First-principles data

the gas-phase reaction [LiH]2 → 2 LiH was studied in PBE0-D3(BJ) (remark: not checked against measurements), where its 298 K dissociation enthalpy equals 200.6 kJ mol⁻¹ and its reaction entropy at 298 K and 1 bar equals 125 J/(mol K).
Within r²SCAN-D4//PBE0-D3(BJ), the gas-phase reaction [MoBr5]2 → 2 MoBr5 (remark: not checked against measurements; a ground state's spin is unsure) is found to have a 298 K dissociation enthalpy of 44.5 kJ mol⁻¹.